Simulation summary

Within r²SCAN+rVV10, the band of the umbrella of CH3 bonded to C (mixed with the wag of CH2 bonded to C and N; 2 modes per cell) at the reacting site after the step O-H* + SiMe3(NEt2) → O-SiMe2(NEt2)* + CH4 on amorphous SiO₂ with a surface OH density of 4.1 nm⁻² (1.5 nm² supercell) (remark: such values missed their lab check in r2SCAN+rVV10; one small patch, and a learned potential made the glass; the product may have lower forms) is found to have an intensity-weighted band centre (harmonic) of 1390 cm⁻¹.
grain-boundary diffusion of Al along the (101̄3)[12̄10] symmetric tilt boundary of hcp Ru was studied in RPBE (remark: the same calculation in r2SCAN missed its lab check), where its segregation energy relative to the most stable site in bulk Ru (negative = favourable) equals -0.49 eV.
Within DD-PBE0, Si self-diffusion along the Σ3 (111)[1-10] symmetric tilt grain boundary in diamond-cubic Si (charge state of the defect: 0) (remark: not checked against measurements; a filled level lies in the conduction band, so the defect's own charge may not be the cell's; its electronic state is unsure) is found to have an E_m^SIA along [11̄0] for Si of 0.41 eV and an E_m^SIA along [112̄] for Si of 0.41 eV.
Within rev-vdW-DF2//r²SCAN+rVV10, EtCOOH adsorbed on bare monoclinic HfO2(-111) (associative (non-dissociative) adsorption at 0.76 nm⁻²) (remark: at best metastable, as a reacted form is lower in r2SCAN+rVV10; a bond of the surface opens) is found to have an adsorption energy (negative if bound) of -1.68 eV.
Within HSE06 hybrid DFT, Mn on Ga's site in zinc-blende GaAs (F-43m) (charge 0, spin 2, about C3v symmetry, nucleus: Ga with 4 As at 2.44 to 2.46 Å, 4.01 Å from the atom with the most spin, mean of 3 alike) (remark: the isotropic part lacks core polarization) is found to have an isotropic hf interaction constant a of ⁶⁹Ga of 21.1 MHz and an axial hyperfine coupling constant b of ⁶⁹Ga (with A∥ = a + 2b) of 0.62 MHz.
The C_{O}-Zn_{Al} complex in alpha-Al₂O₃ (No. 167) (charge -1, spin 1, about C1 symmetry, nucleus: Zn with 4 O at 1.95 to 2.16 Å and 1 C at 2.14 Å, part of the defect, 2.14 Å from the atom with the most spin) was studied in PBEsol on HSE06 geometries (remark: the isotropic part lacks core polarization), where its ⁶⁷Zn Fermi contact parameter a equals 35.3 MHz and its ⁶⁷Zn anisotropic hyperfine constant b (A∥ = a + 2b) equals 5.59 MHz.
An O atom (bonded to 2 Ga and 1 Zn at 1.83 to 1.98 Å) in amorphous In-Ga-Zn oxide (In:Ga:Zn = 1:2:1) (defect-free, quenched sample 8) was studied in r2SCAN meta-GGA (remark: such values missed their lab check; a learned potential made the glass; the sign means little, as η is near 1), where its electric quadrupole coupling constant C_Q of the O-17 nucleus equals -5.42 MHz and its EFG asymmetry parameter η equals 0.90.
the dissociation of adsorbed CH₃OH into adsorbed CH₃O and H on PF₃-precovered Rh(111) (3.0 PF₃ per nm²) (1.01 nm² surface supercell) was studied in rev-vdW-DF2, where its r(O···H) of the scissile bond in the transition structure equals 1.52 Å, its absolute value of the transition-state imaginary frequency, frozen slab equals 871 cm⁻¹, its Q_ads^TS (Bader, net) equals -0.24 e and its ZPVE correction to the forward barrier height equals -0.25 eV.